Simulation summary

1. zinc-blende BP [F-43m], Er on B's site: DD-RSH-CAM maximum stable charge state, q_max 1 e, minimum stable charge q_min 0.00 e
2. near-surface diffusion of S deeper into Si/Ti-terminated TiSi(210), axes b < c < a, 1.0 S atoms/nm², from its most stable site up to 2.15 Å deep to that 2.15 to 4.3 Å deep: rev-vdW-DF2 (remark: not checked against measurements; metastable, as a structure with a displaced host atom lies over 1 eV lower; the saddle leads to a state with a displaced host atom; not the effective barrier, as the route passes a lower minimum that would trap the atom) transition-state energy relative to the initial state, excluding zero-point energy 1.12 eV
3. hydrolysis of the Si–Ge bond in the SiGe cluster model Si(OH)F2-GeH3 by H2O in aqueous solution, model with 3 extra explicit waters, reacting associatively in pure water: LC-ωPBE-D3(BJ)/SMD//B3LYP-D4 (remark: this method missed its lab check; the change with temperature is unreliable; ωB97M-V's barriers for Ge and SiGe are far above those from measured etch rates) log10 of the Eyring rate constant per bond (s⁻¹) in pure water at 80 °C -1.4, log10 of the Eyring rate constant per bond (s⁻¹) in pure water at 160 °C -0.3
4. pristine (001) facet of m-HfO2, N atom (bonded to 2 C and Hf; one of 2 alike) of intact adsorbed Hf(NMe2)4, areal coverage of 0.95 per square nanometer: r2SCAN+rVV10 (remark: the surface is metastable, as it has a lower form; partly dissociated, with a bond stretched by over 18%; includes a rearrangement of the slab) N-C bond length (min) 1.45 angstrom, longest N–C bond 1.46 angstrom, bond distance R(N–Hf) 2.07 angstrom, vertical distance above the highest heavy atom of the adsorbate-free surface 2.8 angstrom
5. In at the Σ13 (431)[-111] symmetric tilt grain boundary in fcc Cu, one solute atom per 0.98 nm²: DFT-PBEsol (remark: the same calculation in r2SCAN missed its lab check) min E_seg vs. substitutional solute in bulk Cu (E_seg < 0: segregation favored) -0.94 eV
6. adsorbate-free Ru(0001), band of the skeletal bend at N bonded to two C, Ru and Ta (mixed with the Ta-N stretch of N bonded to two C, Ru and Ta; rock of CH3 bonded to N; the higher in wavenumber of 2 such; 2 modes per cell) at the reacting site after the step Ta(NMe2)5 → Ta(NMe2)4* + NMe2*, 1.0 nm² surface cell: r2SCAN+rVV10 (remark: such values missed their lab check in r2SCAN+rVV10; the product may have lower forms) intensity-weighted band centre (harmonic) 550 1/cm, ω_harm (D in place of H) 477 1/cm
7. AlN, Sc_Al–Si_Al complex, charge +1, atom: N with 1 Si at 1.75 Å, 2 Al at 1.91 to 1.93 Å and 1 Sc at 2.09 Å, 1.7 Å from the defect: DFT-r2SCAN QTAIM atomic charge of N in the ground state -2.27 e, N Bader charge variation ΔQ with respect to the perfect lattice 0.13 e
8. amorphous Ga-Zn mixed oxide with a molar Ga-to-Zn ratio of 1:1, O atom (bonded to 2 Ga and 1 Zn; 3.14 Å from the defect) at an O vacancy holding one H (charge -1; as H on metal; the missing O was bonded to 2 Ga and 1 Zn; nearest metals Ga at 1.2 Å, Ga at 1.8 Å, Zn at 2.1 Å, Ga at 3.4 Å and Ga at 3.7 Å): HSE06 on r2SCAN geometries (remark: such values missed their lab check; a learned potential made the glass; metals trap two of the electrons) ¹⁷O quadrupolar coupling constant C_Q 6.33 MHz
9. Ge(111), with one H on each top Ge atom, band of the symmetric Mo-O stretch of O bonded to Mo (one mode per cell) at the reacting site after the step Ge-H* + MoO2Cl2 → Ge-MoO2Cl* + HCl, 1.2 nm² cell: r2SCAN+rVV10 (remark: the product may have lower forms) ν̃_harm 1007 1/cm, ω_harm (D in place of H) 1007 1/cm
10. bare Co(0001) substrate, ordered monolayer of the carboxylic acid C7HF5O2 (R-COOH → RCOO* + ½ H2, R = pentafluorophenyl), grafting density 2.72 molecules/nm², 1 per simulation cell: optB88-vdW on rev-vdW-DF2 geometries (remark: not checked against measurements; uncertain by about 0.2 μB) Δμ_spin of the ferromagnetic slab (coated − uncoated) -0.1 μB per molecule
11. InAlP2 (P-4m2) with Ge on 6.25% of the Al sites (6.8×10²⁰ cm⁻³), ordered alloy, periodic array of neutral dopants, at the undoped r2SCAN lattice, no spin-orbit coupling: LAK on r2SCAN geometries (remark: not checked against measurements) valence-band shift ΔEv relative to the undoped crystal, aligned at the host cores -0.014 eV, unfolded spectral weight of the valence band maximum 100 %, VBM weight on Ge 0.4 %, spin splitting at the top of the valence band (E_minority − E_majority) 0.017 eV, dopant-induced CB edge shift (host-core reference) -0.023 eV, conduction-band-edge spectral weight after doping 99 %
12. 4H-SiC [P63mc], Sc on Si's site next to Ti on Si's site, 4H polytype, charge 0, spin 1/2, on the quasi-cubic site of Si and the quasi-cubic site of Si, about C1 symmetry, nucleus: Sc with 4 C at 2.08 to 2.17 Å, part of the defect, 2.17 Å from the atom with the most spin: r2SCAN on HSE06 geometries spin-up minus spin-down electron count in the atom's Voronoi cell 0.100 electrons
13. bare GaN(10-10), ordered monolayer of C6H6O (R-OH → RO* + H*, R = phenyl, H* on a surface anion): optB88-vdW on rev-vdW-DF2 geometries (remark: not checked against measurements; a small difference, which magnifies errors) reaction energy per additional molecule as coverage goes from 2.43 to 3.04 nm⁻² (negative if favourable) -3.6 eV, reaction energy per additional molecule as coverage goes from 3.04 to 4.06 nm⁻² (negative if favourable) -2.1 eV
14. SiH2CH3* → SiHCH3* + H* on the Mo/Si-terminated (110) surface of tetragonal MoSi2: rev-vdW-DF2 (remark: this method missed its lab check) activation barrier relative to the adsorbed reactant 0.24 eV
15. elementary step AlH(CH3)2* → AlH(CH3)* + CH3* over the Al termination of Al3Ta(110) in the presence of preadsorbed tantalum (17.9 atoms/nm²), supercell area of 1.4 nm²: optB88-vdW//rev-vdW-DF2 (remark: the same calculation in rev-vdW-DF2 missed its lab check on clean surfaces' barriers; the barrier may be too high, as the path starts above the reactants' lowest state; further bonds break past the saddle) saddle-point energy with respect to the gaseous reactant -3.17 eV, transition-state energy relative to that on the clean surface, both referenced to the gas phase -2.04 eV
16. amorphous In-Zn mixed oxide with a molar In-to-Zn ratio of 1:3, O atom (bonded to 1 In and 2 Zn; to 1 In and 3 Zn without the defect; 3.00 Å from the defect) at an O vacancy holding two H (charge +2; as one H on metal and a hydroxyl; the missing O was bonded to 1 In and 3 Zn; nearest metals In at 1.9 Å, Zn at 2.2 Å, Zn at 2.2 Å, Zn at 2.3 Å and In at 3.3 Å): HSE06 on r2SCAN geometries (remark: such values missed their lab check; a learned potential made the glass) ¹⁷O quadrupolar coupling constant C_Q 4.54 MHz
17. near-interface oxygen vacancy in the a-Al2O3/ZnO(11-20) stack, interface 1, 1.7 Å into a-Al2O3, site CN = 3 (Al), εF at VBM of ZnO, μ set by the O2 molecule: DFT-HSE06 (remark: one site in one model; not checked against measurements) E_f (q = +1) 3.34 eV, E_f (q = 0) 6.11 eV
18. Zn-doped antipolar orthorhombic Pbca ZrO2 with 3.12% Zn on the cation sites and 1.56% charge-compensating O vacancies on the O sites, lattice-matched to the polar phase's (111) plane under +2% biaxial strain, own minimum-energy orientation, cation disorder from a single Zr31ZnO63 SQS: HSE06 on r2SCAN+rVV10 geometries (remark: not checked against measurements) HOMO energy relative to the polar Pca2_1 film, anion-aligned -0.07 eV, ΔE_CBM vs polar Pca21 film (anion alignment) -0.08 eV
19. Si(100)-(2×1), with one Cl on each dimer atom, after 6.8 exchanges per nm² of Cl for F, one impact of a neutral 25 eV Ar atom, incident along the normal, on a line that passes 1.31 Å from Si 2.5 Å below the top and 0.63 Å from Si 3.8 Å below the top, slab at 0 K: r2SCAN molecular dynamics (remark: not checked against measurements; not converged with the k-mesh; one trajectory, not a mean) relaxed retained-Ar depth below the host's top atom, negative above it 2.7 angstrom, distance from the Ar that stays to the nearest Si atom (after relaxing) 2.87 Å, count of broken slab bonds among the remaining atoms after relaxation 2, number of bonds newly made in the slab between the atoms left, after relaxation 2
20. bulk solid phase of GaF3 [R-3c], etch reaction GaF3(s) + 2 PEt3(g) → GaF3(PEt3)2(g): RPBE//r2SCAN+rVV10 (remark: only r2SCAN+rVV10 has a lab check's verdict) overall reaction energy, normalized per atom removed -0.54 eV
21. reaction MoH2(EtCp)2* + H* → MoH(EtCp)2* + H2* on Mo(110) precovered with 9.1 H per nm², supercell area of 1.75 nm²: rev-vdW-DF2 (remark: the barrier may be too high, as the path starts above the reactants' lowest state) breaking Mo-H bond distance at the TS 2.69 angstrom, length of the forming H-H bond at the TS 1.05 angstrom, magnitude of the TS imaginary frequency with the slab atoms held fixed 618 1/cm, net QTAIM charge on the adsorbate in the transition state -0.93 e, ZPVE correction to the forward barrier height -0.04 eV
22. the aqueous reaction SiF3(AsH2) + H2O → SiF3(OH) + AsH3, undissociated molecules at 1 mol/L in pure water, no explicit solvent: ωB97M-V/C-PCM//B3LYP-D4 (remark: checked against only a few measurements) ΔrG(25 °C) -91.2 kJ/mol
23. the reaction Co(CO)4(g) + 6 SiH2I2(g) → CoSi2(s) + 4 SiHI3(g) + 4 CO(g) + 4 H2(g): optB88-vdW//rev-vdW-DF2 (remark: this method missed its lab check, putting depositions too far uphill) reaction energy from total electronic energies 0.77 eV, thermodynamic driving force as ΔG of reaction at 200 °C, each gas at 1 bar -2.09 eV, thermodynamic driving force as ΔG of reaction at 300 °C, each gas at 1 bar -2.62 eV, thermodynamic driving force as ΔG of reaction at 400 °C, each gas at 1 bar -3.15 eV
24. IrAl [Pm-3m], point defect Sb_Ir: RPBE on r2SCAN geometries (remark: not checked against measurements; may not be converged with the cell's size) solution energy of Sb relative to bulk Sb and bulk Ir 5.02 eV
25. OH-terminated α-cristobalite SiO2(101) bearing 4.9 single Si–OH groups per square nanometer, surface O atom (bonded to Si, and to Bi of the adsorbate; 0.4 Å below the adsorbate-free surface's top heavy atom) beside the adsorbed product of the step O-BiCl2* + Sb(SiMe3)3 → O-BiCl(Sb(SiMe3)2)* + SiMe3Cl (earlier: BiCl3 binds at O-H and loses Cl as HCl), areal coverage of 0.61 per square nanometer: r2SCAN ΔSCF on r2SCAN+rVV10 geometries (remark: its lab check passed, but had no case like this; the product may have lower forms) initial-state component of the O 1s binding energy shift with respect to the substrate line -0.66 eV
26. HfC [Fm-3m], vacancy-mediated palladium diffusion, on the Hf sublattice, in a pair with one Hf vacancy: RPBE on r2SCAN geometries (remark: not checked against measurements; a lower path may be missing; activation energies built on it missed their lab check) migration energy for three-dimensional diffusion 5.42 eV, highest saddle-point energy for solute jumps, relative to the most stable solute–vacancy pair 3.70 eV
27. zinc blende AlN with C on 2.08% of the anion sites and O on 2.08% of the anion sites, fully relaxed Al48CN46O supercell: r2SCAN+rVV10 mean qB(Al) 2.49 e, mean qB(N) -2.49 e, mean qB(C) -3.07 e, mean qB(O) -1.80 e
28. orthorhombic (Pca2_1) HfO2(001) ferroelectric capacitor with Ti-terminated TiN(111) electrodes at zero bias, 8 cation planes thick, rock-salt TiN strained to fit the film, abrupt single-domain model, polarization counted from cubic fluorite, with 1/2 O removed and 1/2 F added for each outermost cation at its top interface, polarized toward the top interface, at the interface that the polarization points away from: r2SCAN+rVV10 (remark: not checked against measurements) interfacial separation (outermost film cations to first electrode plane) 2.77 angstrom, buckling of the first electrode layer 0.17 angstrom, electrode Bader charge (half nearest the interface) 6.35 e/nm², average Bader charge per O atom in the film's outermost O layer -1.40 e, Δz_max of the film's O beyond its outermost cations 1.66 angstrom
29. amorphous In2O3, O atom (neighbours In at 2.06 Å (which has 5 O), In at 2.15 Å (5 O), In at 2.20 Å (5 O), In at 2.33 Å (6 O)), defect-free quenched configuration #6, spectral broadening 1 eV, measured ZnO peak used as the energy calibration standard: r2SCAN with a full core hole (remark: such values missed their lab check; a learned potential made the glass) oxygen K-edge photoabsorption onset (defined by σ reaching 0.25 Mb) 531.60 eV, centre of gravity of the oxygen K-edge X-ray absorption spectrum over 528–548 eV 538.34 eV, O K-edge XANES peak energy (peak 1 of 2) 533.2 eV, energy of the 2nd of 2 peaks in the O K-edge XANES 538.4 eV
30. indium dangling bond with two P neighbours and one O neighbour plus an added F atom, near an Al2O3/InP(001) (In-terminated) interface, 0.3 Å inside InP from interface 2, where its bottom cation-terminated (001) surface meets Al2O3: DFT-r2SCAN (remark: one site in one model; the defect moves or rebonds away from this site; the site was built around H, so may be tight; a lower structure may be missing; the passivant also bonds to other atoms; not checked against measurements) reaction energy ΔE of passivation by atom exchange with F2 molecules, for a Fermi level in the middle of the InP band gap (ΔE < 0 if exothermic) -4.06 eV, ΔEr of passivation by HF releasing 1/2 H2 (ΔEr < 0 exothermic), EF = midgap of InP -1.24 eV
31. Al7BN8 [Cm], Au on B's site, an ordered alloy: DFT-r2SCAN shortest Au–N separation, defect charge +2 2.08 angstrom, off-center displacement of Au (charge state +2) 0.23 angstrom, shortest Au–N separation, defect charge -1 2.18 angstrom, off-center displacement of Au (charge state -1) 0.16 angstrom, shortest Au–N separation, defect charge -2 2.24 angstrom, off-center displacement of Au (charge state -2) 0.17 angstrom
32. amorphous multicomponent oxide with In, Ga and Zn cations in a mole ratio of 3:2:1, O atom (bonded to 2 In and 2 Ga; 3.52 Å from the defect) at interstitial H (charge -1; as a hydroxyl; nearest metals Ga at 2.6 Å, In at 2.7 Å, In at 2.8 Å, In at 3.0 Å and In at 3.4 Å): LAK on r2SCAN geometries (remark: such values missed their lab check; a learned potential made the glass; it may ionize in a larger cell; metals trap two of the electrons, and in HSE06 such forms are almost never as stable as charge +1) ¹⁷O quadrupolar coupling constant C_Q -2.20 MHz